Calculated properties

| Compound | Space group | Theory | Result |
|---|---|---|---|
| La2AlSn | P21/m | r2SCAN | ρλ along the worst axis 82.5 ×10⁻¹⁶ Ω m²; spin polarization P of the electric current 72 % |
| CaCu2In | Pnma, #62 | r2SCAN | ρλ along the worst axis 27.7 ×10⁻¹⁶ Ω m² |
| SrMgZn2Al2 | P-3m1 | r2SCAN | ρλ along the worst axis 19.3 ×10⁻¹⁶ Ω m² |
| AlTa4S8 | P63/mmc | r2SCAN | ρλ along the worst axis 68.0 ×10⁻¹⁶ Ω m² |